MgCdZn₂Se₄ (Cm, no. 8); PBEsol; hole effective mass (harmonic mean over directions): 0.282 m0
YCl₃ (P6₃/m, no. 176); vdW-DF-C09 (remark: doubtful); hole effective mass (harmonic mean over directions): 1.224 m0
Mg₂STe (Cm, no. 8); PBEsol; hole effective mass (harmonic mean over directions): 0.497 m0
α-LiFeO2-type LiInO₂, 20 GPa; rSCAN (remark: doubtful); hole effective mass (harmonic mean over directions): 0.728 m0